Computed values

Task: estimate the r2SCAN result for Ag4SnSe5(001) in I4/m, no. 87 (8.2 Å thick).
Answer: work function 5.11 eV

Q: What does r2SCAN give for TaB2(100) in I4_1/amd, no. 141 (6.4 Å thick)?
A: The work function is 5.26 eV.
Experiment gives TaB2 (P6/mmm) a work function of 4.09 eV (298 K).

Q: What does PBEsol give for Rb3O4F(100) in I4/mmm, no. 139 (10.1 Å thick)?
A: The work function is 3.62 eV.

Q: What does PBEsol give for the (001) surface of Mn4CuS8 in F-43m (13.8 Å film) (remark: not the ground state; doubtful)?
A: The work function is 5.32 eV.

Task: estimate the PBEsol result for a (010) film of Hf2S3 (about 11 Å thick, with Se for the outermost S).
Answer: work function 4.11 eV

Q: What does PBEsol give for a (110)-oriented film of GaAlGe (slab thickness of about 11 Å, indexed in the ordered cell, Al atoms nearest the surface replaced with In)?
A: The work function is 4.22 eV.

Task: estimate the PBEsol result for Ag8Al(100) in I4/mmm, no. 139 (12.8 Å thick).
Answer: work function 4.30 eV

Task: estimate the LDA result for AgCuO2(001) in P2_1/c, no. 14 (9.6 Å thick).
Answer: work function 5.80 eV

Task: estimate the HISS result for MgNi6Ge6(10-11) in P6/mmm, no. 191 (3.8 Å thick).
Answer: work function 4.75 eV

Task: estimate the vdW-DF3-opt1 result for ScIrBi(110) in F-43m, no. 216 (4.5 Å thick).
Answer: work function 4.09 eV

Task: estimate the EV93 result for a (110) film of Rh8Pt (about 11 Å thick ({100} on the underlying cubic axes)).
Answer: work function 4.46 eV

Task: estimate the optB88-vdW result for P(S) in a sheet of Ta2S (substitution level 1/8) (remark: doubtful).
Answer: work function 4.36 eV